OH-terminated 4H-SiC(0001) (one OH per surface Si atom), reaction O-H* + Hf(MeCp)2Me(OMe) → O-Hf(MeCp)2Me* + MeOH (Hf(MeCp)2Me(OMe) = methoxo(methyl)bis(methylcyclopentadienyl)hafnium), slab cell with a surface area of 0.98 nm² by rev-vdW-DF2//r2SCAN+rVV10 (remark: r2SCAN+rVV10 missed its lab check on barriers; on the hexagonally stacked one of this polytype's two terraces) → activation barrier (from the adsorbed state) 1.64 eV, transition-state energy (relative to the separated reactants) 0.95 eV
bare Ru(0001), reaction Rh(acac)3 → C15H20O6Rh* + H* (by C-H scission; Rh(acac)3 = tris(acetylacetonato)rhodium), 1.57 nm² cell by rev-vdW-DF2//r2SCAN+rVV10 (remark: r2SCAN+rVV10 missed its lab check on barriers; crowded by its periodic images; the adsorbed molecule has a nearly broken bond) → activation barrier (from the adsorbed state) 0.87 eV
pristine (100) surface of TiN, reaction C7H5O2* → C7H5O* + O* at a full inhibitor layer of benzoic acid (bound by PhCOOH → C7H5O2* + ½ H2; 5.6 per nm²), slab cell with a surface area of 1.78 nm² by optB88-vdW//r2SCAN+rVV10 (remark: r2SCAN+rVV10 missed its lab check on layers' densities and losses) → activation barrier 2.66 eV
Co(0001) (clean surface), reaction MoCl5 → MoCl5* (between the inhibitors) at a full inhibitor layer of butanal (bound by butanal → C4H7O* + ½ H2; 6.1 per nm²), less one molecule per cell,, slab cell with a surface area of 1.47 nm² by r2SCAN+rVV10 (remark: not checked against measurements; the adsorbed precursor is ionized, so this holds only at about one per cell; the inhibitors move aside, over an unknown barrier; the reference layer relaxed to a lower form; the top may be a constrained point on the way into the layer) → activation barrier (from the adsorbed state) 0.44 eV
amorphous Al2O3 with 7.2 OH per nm², carrying the product of Ru(chd)(CO)3 → Ru(chd)(CO)2* + CO, reaction Ru(chd)(CO)2* + H2 → RuH(CO)2(chd·H)* (and then RuC8H10O2 leaves to the gas), 1.11 nm² cell by ωB97M-V//r2SCAN+rVV10 (remark: not checked against measurements; one patch of a glass that a learned potential made; the saddle covers only part of the step; the saddle may be that of another motion; the slab has a lower form) → activation barrier (from the adsorbed state) 0.82 eV, transition-state energy (relative to the separated reactants) 0.69 eV
O-Mo(NMe2)3* on amorphous TiO$_2$ (4.1 OH nm⁻²) formed from Mo(NMe2)4 and O-H* by HNMe2 elimination, reaction Mo(NMe2)3* + H2 → MoH(NMe2)2* + HNMe2, slab cell with a surface area of 1.46 nm² by HSE06-D3(BJ)//r2SCAN+rVV10 (remark: not checked against measurements; a lower path may exist; one patch of a glass that a learned potential made; the precursor's own reaction is doubtful) → activation barrier (from the adsorbed state) 0.70 eV, transition-state energy (relative to the separated reactants) 0.62 eV
non-crystalline HfO$_2$ with 6.7 surface OH groups per square nanometer, reaction Si2H6 → SiH3* + SiH3*, slab cell with a surface area of 1.19 nm² by ωB97M-V//r2SCAN+rVV10 (remark: r2SCAN+rVV10 missed its lab check on barriers; one patch of a glass that a learned potential made; other bonds change too) → activation barrier (from the adsorbed state) 0.88 eV, transition-state energy (relative to the separated reactants) 0.21 eV
bare W(110), reaction [C6H6N]* + HfCp2Me2 → Me* + [C6H6N]Hf(C5H5)2Me* (HfCp2Me2 = bis(cyclopentadienyl)dimethylhafnium) at a full inhibitor layer of aniline (bound by aniline → C6H6N* + ½ H2; 2.7 per nm²), 1.48 nm² cell by optB88-vdW//r2SCAN+rVV10 (remark: not checked against measurements; from a constrained structure, not a true saddle; its electronic state is in doubt) → activation barrier (from the adsorbed state) 0.34 eV
pristine Si–Co–Si trilayer-terminated CoSi$_2$(111), reaction C5H14NSi* → CH3* + C4H11NSi* at a full inhibitor layer of (dimethylamino)trimethylsilane (bound by SiMe3(NMe2) → SiC5H14N* + H*; 2.7 per nm²), slab cell with a surface area of 1.10 nm² by r2SCAN+rVV10 (remark: this method missed its lab check on layers' densities and losses) → activation barrier 2.49 eV
amorphous Si$_3$N$_4$ with 4.3×10¹⁴ cm⁻² NH$_2$ and 4.3×10¹⁴ cm⁻² NH, reaction C11H19O2* + H2O → Hthd + OH* at a full inhibitor layer of 2,2,6,6-tetramethyl-3,5-heptanedione (enol) (bound by Hthd + NH2* → C11H19O2* + NH3; 1.7 per nm²), slab cell with a surface area of 1.16 nm² by rev-vdW-DF2//r2SCAN+rVV10 (remark: r2SCAN+rVV10 missed its lab check on layers' densities and losses; crowded by its periodic images; its edge-sharing tetrahedra may be unusually reactive; one patch of a glass that a learned potential made; the slab has a lower form) → activation barrier (from the adsorbed state) 0.84 eV
Si(100)-(2×1), with one H on each dimer atom, carrying the product of Si-H* + Ru(C6H6)(chd) → Si-Ru(C6H6)(chd·H)*, reaction Ru(C6H6)(chd·H)* + H2 → RuH(C6H6)* + chd·H2, slab cell with a surface area of 1.18 nm² by r2SCAN+rVV10 (remark: not checked against measurements; a higher saddle may lie on the way; a lower path may exist; the saddle covers only part of the step) → activation barrier (from the adsorbed state) 0.94 eV, transition-state energy (relative to the separated reactants) 0.87 eV
hydroxylated monoclinic ZrO2(-111), with 4.5 bridging OH per nm², carrying the product of Ru(C6H6)(chd) → Ru(C6H6)* + chd, reaction Ru(C6H6)* + H2 → Ru(H2)* + C6H6 (with the co-reactant's H-H bond parted), 1.33 nm² cell by ωB97M-V//r2SCAN+rVV10 (remark: not checked against measurements; a lower path may exist) → activation barrier (from the adsorbed state) 0.79 eV, transition-state energy (relative to the separated reactants) 0.60 eV
amorphous MoO3 with 4.1 OH per nm² (a model of molybdenum's native oxide), carrying the product of O-H* + Ru(dmpd)2 → O-Ru(dmpd)* + Hdmpd, reaction Ru(dmpd)* + H2 → RuH(dmpd)* + H* (with that H on an atom that held the fragment), slab cell with a surface area of 1.46 nm² by HSE06-D3(BJ)//r2SCAN+rVV10 (remark: not checked against measurements; from a constrained structure, not a true saddle; one patch of a glass that a learned potential made; the precursor's own reaction is doubtful) → activation barrier (from the adsorbed state) 0.96 eV, transition-state energy (relative to the separated reactants) 0.79 eV
wz-CoO(0001) with 5.7 bridging OH nm⁻², as a model of the native oxide on cobalt, reaction MoCl5 → MoCl4* + Cl* at a full inhibitor layer of 3-hexyne (bound by hexyne + H* → C6H11*; 2.8 per nm²), slab cell with a surface area of 1.40 nm² by rev-vdW-DF2//r2SCAN+rVV10 (remark: not checked against measurements; from a constrained structure, not a true saddle; its electronic state is in doubt; the adsorbed precursor is ionized, so this holds only at about one per cell; this method nearly closes the oxide's gap) → activation barrier (from the adsorbed state) 1.55 eV
model ruthenium native oxide, disordered RuO$_2$ on Ru(0001), OH density 3.8 per nm², reaction Mo(NtBu)2(NMe2)2 → Mo(NtBu)2(NMe2)* + NMe2* (Mo(NtBu)2(NMe2)2 = bis(tert-butylimido)bis(dimethylamido)molybdenum), slab cell with a surface area of 1.57 nm² by rev-vdW-DF2//r2SCAN+rVV10 (remark: r2SCAN+rVV10 missed its lab check on barriers; includes a change of the surface's moments; its electronic state is in doubt; one patch of a glass that a learned potential made) → activation barrier (from the adsorbed state) 1.87 eV
bare NiAl(110), reaction Hf(MeCp)2Me(OMe) → C14H19HfO* + H* (by C-H scission; Hf(MeCp)2Me(OMe) = methoxo(methyl)bis(methylcyclopentadienyl)hafnium), 0.92 nm² cell by r2SCAN+rVV10 (remark: this method missed its lab check on barriers) → activation barrier (from the adsorbed state) 0.95 eV, transition-state energy (relative to the separated reactants) -0.22 eV
amorphous SiO$_2$ (4.1 OH per nm²) after chemisorption of molybdenocene dihydride (MoCp2H2) as O-MoH(C$_5$H$_5$)$_2$* at O-H* sites with release of H$_2$, reaction MoH(C5H5)2* + H2 → MoH2(C5H5)2* + H* (with that H on an atom that held the fragment, and then MoC10H12 leaves to the gas), slab cell with a surface area of 1.45 nm² by r2SCAN+rVV10 (remark: not checked against measurements; an approximate top, which may be no true saddle; one patch of a glass that a learned potential made; the precursor's own reaction is doubtful; the slab has a lower form) → activation barrier (from the adsorbed state) 1.22 eV, transition-state energy (relative to the separated reactants) 1.08 eV
non-crystalline InGaZnO$_4$ with 6.9 surface OH groups per square nanometer, reaction HfCp(NMe2)3 → Hf(C5H5)(NMe2)2* + NMe2* (with further changes of bonds; HfCp(NMe2)3 = (cyclopentadienyl)tris(dimethylamido)hafnium), slab cell with a surface area of 1.16 nm² by optB88-vdW//r2SCAN+rVV10 (remark: r2SCAN+rVV10 missed its lab check on barriers; a lower path may exist; crowded by its periodic images; one patch of a glass that a learned potential made; the slab has a lower form) → activation barrier (from the adsorbed state) 1.11 eV, transition-state energy (relative to the separated reactants) -1.46 eV
Ge(100)-(2×1), with one H on each dimer atom, reaction aniline → NHPh* + H* (by N-H scission), 1.28 nm² cell by optB88-vdW//r2SCAN+rVV10 (remark: r2SCAN+rVV10 missed its lab check on barriers) → activation barrier (from the adsorbed state) 0.98 eV, transition-state energy (relative to the separated reactants) 0.49 eV
Cu2O(100) with 5.6 bridging OH per nm² (a model of copper's native oxide), carrying the product of O-H* + MoO2(acac)2 → O-MoO2(acac)* + Hacac, reaction MoO2(acac)* + H2 → MoHO(OH)(acac)*, slab cell with a surface area of 1.43 nm² by rev-vdW-DF2//r2SCAN+rVV10 (remark: not checked against measurements; the precursor's own reaction is doubtful) → activation barrier (from the adsorbed state) 1.29 eV, transition-state energy (relative to the separated reactants) 1.19 eV, reaction energy (from the separated reactants to the adsorbed products) 0.31 eV
Cu(111) (clean surface), reaction Hf(MeCp)2Me2 → Hf(MeCp)2Me* + Me* (Hf(MeCp)2Me2 = dimethylbis(methylcyclopentadienyl)hafnium), slab cell with a surface area of 1.48 nm² by r2SCAN+rVV10 (remark: this method missed its lab check on barriers) → activation barrier (from the adsorbed state) 0.67 eV, transition-state energy (relative to the separated reactants) -0.47 eV
clean c-TaN(100), distorted, reaction MoO2Cl2 → MoOCl2* + O* at a full inhibitor layer of pyridine (bound by pyridine → C5H4N* + ½ H2; 5.2 per nm²), slab cell with a surface area of 1.54 nm² by optB88-vdW//r2SCAN+rVV10 (remark: not checked against measurements; the adsorbed precursor is ionized, so this holds only at about one per cell; the ideal slab's distortion is peculiar to this cell; the reference layer relaxed to a lower form) → activation barrier (from the adsorbed state) 1.78 eV
Mo(110) (clean surface), reaction Ta(NtBu)(NMe2)3 → Ta(NtBu)(NMe2)2* + NMe2* (Ta(NtBu)(NMe2)3 = (tert-butylimido)tris(dimethylamido)tantalum) at a full inhibitor layer of aniline (bound by aniline → C6H6N* + ½ H2; 2.6 per nm²), less one molecule per cell,, slab cell with a surface area of 1.54 nm² by rev-vdW-DF2//r2SCAN+rVV10 (remark: not checked against measurements; from a constrained structure, not a true saddle; its electronic state is in doubt) → activation barrier (from the adsorbed state) 0.59 eV
H-terminated Si$_{0.5}$Ge$_{0.5}$(100)-(2×1) (one H per dimer atom), reaction Si-H* + Ru(dmbd)(CO)3 → Si-Ru(CO)3(dmbd·H)* (Ru(dmbd)(CO)3 = tricarbonyl(2,3-dimethylbutadiene)ruthenium), slab cell with a surface area of 1.22 nm² by optB88-vdW//r2SCAN+rVV10 (remark: r2SCAN+rVV10 missed its lab check on barriers; one random arrangement of the alloy; the saddle may be that of another motion) → activation barrier (from the adsorbed state) 1.33 eV, transition-state energy (relative to the separated reactants) 0.61 eV
AlN(0001), with NH2 on three in four of the top Al atoms and NH3 on the rest, carrying the product of N-H* + MoO2(acac)2 → N-MoO(OH)(acac)2*, reaction MoO(OH)(acac)2* + H2 → MoHO(OH)(acac)* + Hacac, slab cell with a surface area of 1.00 nm² by r2SCAN+rVV10 (remark: not checked against measurements; an unconfirmed saddle; the adsorbed and transition states count from slightly different forms of the surface; the polar slab has an unscreened field; the precursor's own reaction is doubtful; the saddle covers only part of the step) → activation barrier (from the adsorbed state) 1.00 eV
Pt(111) (clean surface), reaction C5H4N* + H2O → pyridine + OH* at a full inhibitor layer of pyridine (bound by pyridine → C5H4N* + ½ H2; 4.2 per nm²), slab cell with a surface area of 1.67 nm² by r2SCAN+rVV10 (remark: this method missed its lab check on layers' densities and losses) → activation barrier (from the adsorbed state) 1.64 eV, transition-state energy (relative to the separated reactants) 1.32 eV, reaction energy (from the separated reactants to the adsorbed products) 0.88 eV, reaction energy (from the separated reactants to the separated products) 1.62 eV, desorption energy of the gaseous product 0.74 eV
bare NiSi(010) surface, indexed in Pnma with b as the shortest axis, reaction C5H14NSi* → CH2* + C4H12NSi* at a full inhibitor layer of (dimethylamino)trimethylsilane (bound by SiMe3(NMe2) → SiC5H14N* + ½ H2; 0.9 per nm²), slab cell with a surface area of 1.13 nm² by optB88-vdW//r2SCAN+rVV10 (remark: r2SCAN+rVV10 missed its lab check on layers' densities and losses; the slab has a lower form) → activation barrier 1.87 eV
pristine C54-TiSi$_2$(001), reaction C5H7O2* + H2O → Hacac + OH* at a full inhibitor layer of acetylacetone (enol) (bound by Hacac → C5H7O2* + H*; 2.6 per nm²), slab cell with a surface area of 1.57 nm² by r2SCAN+rVV10 (remark: this method missed its lab check on layers' densities and losses; includes a rearrangement of the surface; the slab has a lower form) → activation barrier (from the adsorbed state) 0.60 eV